First-principles data

Calculations on the band of the C-C stretch of CH bonded to two C and Hf (mixed with the bend of CH bonded to two C and Hf; C-C stretch of CH3 bonded to C; the highest in wavenumber of 3 such; 2 modes per cell) at the reacting site after the step O-H* + Hf(MeCp)2Me(OMe) → O-Hf(MeCp)2Me* + MeOH on alpha-cristobalite SiO2 (101) surface carrying 4.9 × 10¹⁴ single silanols/cm² (cell area 1.6 nm²) with rev-vdW-DF2 (remark: such values missed their lab check in r2SCAN+rVV10; the product may have lower forms) yield a harmonic wavenumber (intensity-weighted mean) of 1484 cm-1.
With optB88-vdW//rev-vdW-DF2, we obtain for HI adsorbed on the Si-terminated NbSi2(10-12) surface precovered with 9.8 Si atoms/nm² (surface cell area 1.53 nm²) (remark: the same calculation in rev-vdW-DF2 missed its lab check on clean surfaces; an adsorbed state may be short-lived) an adsorption energy (negative if bound) of -0.39 eV.
Calculations on the Ge(Al)–Y(Al) complex in wurtzite AlN (P6_3mc) (charge 0, spin 1/2, about C1 symmetry, nucleus: Y with 5 N at 2.16 to 2.93 Å, part of the defect, 2.92 Å from the atom with the most spin) with PBEsol on HSE06 geometries (remark: this charge is never the stable one) yield a net spin on the atom (in its Voronoi cell) of 0.102 electrons.
Calculations on a bilayer of HfSSe (S-Hf-Se from the bottom) in AbC AbC stacking (site letters run upward through the stack, cations lowercase and anions uppercase) with r²SCAN+rVV10 (remark: not checked against measurements) yield a valence band maximum relative to the vacuum above (at Γ) of -6.149 eV, a share of the valence band maximum on layer 1 from the bottom of 24 %, a share of the valence band maximum on layer 2 from the bottom of 76 %, a conduction band minimum relative to the vacuum above (at M) of -5.079 eV, a share of the conduction band minimum on layer 1 from the bottom of 68 % and a share of the conduction band minimum on layer 2 from the bottom of 32 %.
Calculations on an O atom (in C5H7O2; bonded to C, and to Y of the surface) of reacted acetylacetone (enol) (split into C5H7O2 (on Y) and H (on O)) on clean Y2O3(111) (bixbyite, space group Ia-3) (adsorbate coverage of 0.52 per nm²) with r²SCAN ΔSCF on r²SCAN+rVV10 geometries (remark: its lab check passed, but had no case like this; other products may be lower) yield a core-level O 1s binding energy (from the vacuum level of the adsorbate-free surface, calibrated to one measured line) of 536.61 eV, a core-level O 1s binding-energy shift (relative to the substrate's own line) of 2.80 eV, an initial-state part of the O 1s shift (relative to the substrate's own line) of 2.05 eV and a final-state (screening) part of the O 1s shift (relative to the substrate's own line) of 0.75 eV.
Calculations on interstitial Re in Mo2N (I41/amd) with RPBE on r²SCAN geometries (remark: not checked against measurements; the host's order may not be its lowest; the perfect host can distort, which makes this less sure; a lower, disordered structure isn't counted) yield a solution energy (against bulk Re) of 6.38 eV.
Calculations on the reaction Al(CH3)3* → Al(CH3)2* + CH3* on Al-terminated Al3Ti(110) precovered with 17.9 Ti per nm² (1.4 nm² cell) with harmonic transition-state theory on RPBE//rev-vdW-DF2 (remark: the surface itself rearranges; the program warned about an electronic state; the layer rearranges into a lower form than its reference; no saddle was found on the path) yield a log10 of the backward rate constant in s⁻¹ (300 °C, per site at unit coverages) of 1.2.
Calculations on a C atom (in C5O5W; bonded to O and W; one of 3 alike) of the adsorbed product of the step W(CO)6 → W(CO)5* + CO* on pristine iridium (111) substrate (adsorbate coverage of 0.98 per nm²) with r²SCAN on r²SCAN+rVV10 geometries (remark: the product may have lower forms) yield a Bader charge of C (ground state) of 0.88 e, a Bader charge of C (with the core hole, counting its charge) of 0.23 e, an adsorbate's gain of Bader electrons with the core hole (which overstates the charge transfer) of 0.91 and a range of the initial-state C 1s shifts over the like atoms (highest less lowest) of 0.12 eV.
With r²SCAN+rVV10//rev-vdW-DF2, we obtain for SiBr3CH3* → SiBr3* + CH3* on the Si-terminated ZrSi2(021) surface (c < a < b) (remark: the same calculation in rev-vdW-DF2 missed its lab check; only an estimate, as no saddle converged; further bonds break past the saddle) an activation barrier from the adsorbed reactant of 1.27 eV and an energy of the transition state relative to the gas-phase reactant of 0.76 eV.
Calculations on the transition state of the gas-phase ligand exchange MoCp2Cl2 + AlCl3 → MoCpCl3 + AlCpCl2 (step 2 of the 2-step path with 2S+1 = 1) with ωB97X-D3(BJ) (remark: spin-contaminated) yield a Mo-C distance (bond that the reaction breaks) of 3.13 Å, a Mo-C Mayer bond order (bond that the reaction breaks) of 0.40, a Al-Cl distance (bond that the reaction breaks) of 2.23 Å, a Al-Cl Mayer bond order (bond that the reaction breaks) of 0.71, a Mo-Cl distance (bond that the reaction forms) of 2.46 Å and a Mo-Cl Mayer bond order (bond that the reaction forms) of 0.67.
Calculations on the etch step *Ru + *Cl → RuCl(g) (the Ru is an adatom, and takes Cl from the terrace) on RuAl(110) at a terrace Cl density of 1.0 per nm² (1.00 nm² surface cell) with r²SCAN+rVV10 (remark: r2SCAN+rVV10's magnetism here may be an artefact) yield a Ru-Cl distance at the transition state (a bond that the reaction forms) of 2.64 Å, a Al-Cl distance at the transition state (a bond that the reaction breaks) of 2.50 Å, a Ru-Cl distance at the transition state (a bond that the reaction breaks, shorter of two) of 2.79 Å, a Ru-Cl distance at the transition state (a bond that the reaction breaks, longer of two) of 2.79 Å and a lower bound on the transition state's imaginary frequency of 102 cm-1.
With DFT-r2SCAN, we obtain for Al diffusion via vacancies in Al3Ru2 (I4/mmm) (diffusion of the material's own atoms) (remark: not checked against measurements; an upper bound; activation energies built on it missed their lab check) a migration barrier (within the (001) plane) of 0.90 eV and a upper bound on the migration barrier (in all three dimensions) of 3.51 eV.
Calculations on the first transition state in the aqueous acid hydrolysis of the In-As bond of In(OH)2(H2O)-AsH2 (a cluster model of InAs) with H3O⁺ (2 further explicit waters, etchant at 1 mol/L, hydrolysis; at this point: 3 H transfers) with B3LYP-D4/C-PCM yield a In-As distance (bond to the leaving group) of 2.578 Å and a magnitude of the imaginary frequency of 1010 cm-1.
Calculations on C-site O near the boundary between SiO2 and polar-face 4H-SiC (SiO2 on C-face 4H-SiC(000-1), interface 2, 3.6 Å deep in the 4H-SiC, site with 4 Si neighbours) with DFT-HSE06 (remark: one site in one model; shallow levels aren't counted) yield a stable charge with the Fermi level at the VBM of 4H-SiC of 2 e and a stable charge with the Fermi level at the CBM of 4H-SiC of 0.00 e.
Calculations on the B(Si)–B(Si) complex in 3C-SiC (F-43m) (3C polytype, charge -1, Cs symmetry, local vibrational mode: the 2nd highest of 4, mostly of atoms other than the defect's B and B, in a phonon gap) with RPBE at r²SCAN's lattice (remark: its lab check passed, but had no case like this) yield a harmonic wavenumber of 711 cm-1.
With r²SCAN-D4/SMD//B3LYP-D4, we obtain for the aqueous cleavage of the Al-N bond of AlF2(H2O)-NHAl(OH)2(H2O) (a cluster model of AlN) by water (3 further explicit waters, in pure water, hydrolysis) (remark: this method missed its lab check; the metal has fewer neighbors than in many solids, so may react far more easily than its film; the metal may hold too few waters; ωB97M-V's barriers on metals are below measured ones; forms with a further bridge, which can be much lower, were left out) a Gibbs energy barrier at 25 °C (largest rise from the reactants or any minimum reached first) of 56.9 kJ/mol and a log10 of the Eyring rate per bond in s⁻¹ (25 °C, in pure water) of 2.8.
Calculations on a Pt(i) center in diamond-cubic Ge (Fd-3m) (electrically neutral, 1x10^20 defects/cc) with r²SCAN + T-matrix and Boltzmann transport (remark: this method missed its lab check) yield a lattice thermal conductivity at 300 K (with only the defect's force-constant change, as if it had no mass) of 35.7 W/(m K).
With HSE06 on r²SCAN geometries, we obtain for β-Ga2O3 (C2/m) with V on 4.17% of the Ga sites (1.6×10²¹ cm⁻³) (periodic array of neutral dopants, site beside 6 O, at the undoped r2SCAN lattice, site symmetry m, no spin-orbit coupling) (remark: not checked against measurements) a calculated mean energy of the second-lowest majority-spin impurity band in the gap (above the valence band edge) of 1.67 eV, a calculated bottom of the second-lowest majority-spin impurity band in the gap (above the valence band edge) of 1.65 eV, a calculated top of the second-lowest majority-spin impurity band in the gap (above the valence band edge) of 1.68 eV, a filling of the second-lowest majority-spin impurity band in the gap of 100 %, a share on V of the second-lowest majority-spin impurity band in the gap of 80 % and a share on V's neighbors of the second-lowest majority-spin impurity band in the gap of 13 %.
Calculations on the etch step *GaBr + HBr(g) → *GaBr-Br + H (on 1 As), where Br is shared with Ga (HBr splitting its H-Br bond; once the site has reacted with 1 HBr) on pristine GaAs(110) (1.35 nm² surface cell) with r²SCAN+rVV10 yield a change in the cell's outward dipole (with the products adsorbed, from the surface before the step) of 0.03 e Å.
With PBEsol on HSE06 geometries, we obtain for a Bi(Si) center in β-Si3N4 (charge 0, spin 1/2, about Cs symmetry, nucleus: Si with 4 N at 1.67 to 1.75 Å, 1.67 Å from the atom with the most spin, mean of 2 alike) (remark: this charge is never the stable one) a net spin on the atom (in its Voronoi cell) of 0.006 electrons.
Calculations on a near-interface V_Si at Al2O3/4H-SiC(0001) (Al2O3 on Si-face 4H-SiC(0001), interface 1, 5.9 Å deep in the 4H-SiC, site with 4 C neighbours) with DFT-HSE06 (remark: one site in one model; the defect moves or rebonds away from this site; this method missed its lab check; includes rebonding) yield a vertical level above valence band of 4H-SiC (charge 0 to -1) of 2.96 eV, a relaxation energy after the vertical transition (charge 0 to -1) of 0.88 eV, a vertical level above valence band of 4H-SiC (charge -1 to 0) of 1.05 eV, a relaxation energy after the vertical transition (charge -1 to 0) of 1.03 eV and a mass-weighted displacement ΔQ between the charge states (0/-1) of 9.3 amu^½ Å.
Calculations on an O atom (bonded to 3 Ga; 2.73 Å from the defect) at an O vacancy holding two H (charge +2; as one H on metal and a hydroxyl; the missing O was bonded to 1 In and 2 Ga; nearest metals Ga at 1.8 Å, Ga at 1.9 Å, In at 2.3 Å, Ga at 3.1 Å and Ga at 3.3 Å) in amorphous ternary oxide containing indium and gallium in a mole ratio of 1 to 5 with DFT-r2SCAN (remark: not checked against measurements; a learned potential made the glass; without the cell's charged background, about 0.2 eV higher per unit of positive charge; with the core hole its sign may differ) yield an initial-state O 1s binding-energy shift (relative to its element's mean in the defect-free film) of 0.47 eV and an initial-state O 1s binding-energy shift (relative to the same atom without the defect) of 0.17 eV.
Calculations on interfacial diffusion of Ta along the Ti-terminated Ir(111)–TiN(111) coincidence boundary (lattices matched 16:13 by surface cells, in-plane rotation 13.9°, TiN lattice strained to fit by 0.8% and 0.8%) with DFT-r2SCAN (remark: this method missed its lab check; an idealized interface; metastable, as the host can rebuild around the defect) yield an activation energy including any defect formation (along [-101]) of 3.85 eV, an activation energy including any defect formation (along [1-21]) of 3.85 eV, an activation energy in the easiest direction minus the bulk's of -0.53 eV and an activation energy in the easiest direction minus the bulk's, plus the segregation energy of -0.32 eV.
Calculations on an O vacancy holding one H in amorphous Al-Sn-Zn oxide (Al:Sn:Zn = 1:2:4) (mean over sites) with HISS (remark: a learned potential made the glass; not checked against measurements; some of its traps are shallow in r2SCAN, and may ionise in a larger cell; at some sites another trap is over 1 eV lower) yield a transition level below conduction band (+1/-1) of -0.12 eV and a transition level below conduction band (+1/-1, after any downhill hop at each charge) of -0.13 eV.
Calculations on a Ca(Sc) center in cubic Sc2O3 (Ia-3) (at the 8a Wyckoff position with 6 O nearest neighbours, average distance 2.12 Å) with r²SCAN with HSE06 band edges + a polaron self-interaction correction (remark: a charge may not be stable; this method missed its lab check on levels) yield a zero phonon line (electron capture at charge 0) of 4.81 eV, a relaxation energy (electron capture at charge 0) of 1.06 eV, a mean phonon energy (electron capture at charge 0) of 59 meV, a lower bound on the Huang Rhys factor (electron capture at charge 0) of 18.0, a classical barrier to nonradiative capture (electron capture at charge 0) of 3.33 eV and an emission width at 300 K (electron capture at charge 0) of 0.65 eV.
With DFT-r2SCAN, we obtain for Ta-site Pd in amorphous Ru37Ta37N26 (site average) (remark: a learned potential made the glass) a Bader charge of Pd of -0.23 e, a Bader volume of Pd of 17.0 Å³, a magnetic moment of Pd of 0 μB and a distance from Pd to its nearest atom of 2.26 Å.
Calculations on the Y(Hf)–V(O) complex in HfSiO4 (I4_1/amd) (charge 0, spin 1/2, about Cs symmetry, nucleus: Hf with 7 O at 2.06 to 2.24 Å, 3.14 Å from the atom with the most spin) with PBEsol on HSE06 geometries (remark: this charge is never the stable one; the isotropic part lacks core polarization) yield an isotropic ¹⁷⁷Hf hyperfine coupling a of -0.76 MHz and an axial ¹⁷⁷Hf hyperfine coupling b (A∥ = a + 2b) of 2.39 MHz.
Calculations on H-decorated In vacancy near the interface of amorphous HfO2 on amorphous In2O3 (distance from interface 1 into the amorphous In2O3: 0.8 Å) with DFT-r2SCAN (remark: one site in one model; a metastable level in HSE06; the glass itself may hold the carrier; involves a charge at which the stack's own anions bond to each other; the same calculation in HSE06 missed its lab check) yield a transition level above valence band of amorphous In2O3 (+2/+1) of 0.51 eV.
With DFT-r2SCAN, we obtain for N(i) migration in HfB2 (P6/mmm) (N adjacent to 1 B at the highest saddle for diffusion parallel to the (001) plane) (remark: rough, from a coarse k-mesh) a relaxation volume of 11.5 Å³.
With r²SCAN+rVV10, we obtain for Pd_3 on bare wz-ZnO(10-10) (no reaction with the surface) (remark: this method missed its lab check) an energy of the heaped or upright form less the flat-lying form of 1.24 eV.
Calculations on an interstitial Ag atom in sp²-bonded a-BN (charge state +1, EF at midgap, averaged over the lowest-energy site of each cell) with PBEsol on r²SCAN geometries (remark: not checked against measurements; the glass is a bond-switching model; the glass settled further in some cells) yield a solution energy (against bulk Ag) of 1.16 eV and a solution energy (against a free Ag atom) of -1.93 eV.
Calculations on a free-standing (001) film of 6 cation layers cut from antipolar orthorhombic (Pbca) Hf0.5Zr0.5O2 (indexed on a 10.0 × 5.2 × 5.1 Å cell, Hf and Zr in alternate planes, bare, doped with 2 La for Hf and 1 O vacancy per 53 Å² cell, dopants in the outermost cation layer) with r²SCAN+rVV10 (remark: not checked against measurements) yield a solution energy (taking up hexagonal La2O3 and giving off monoclinic HfO2) of -0.971 eV per La and a change on doping in the vacuum-level step (face near the dopants minus far face) of -1.40 eV.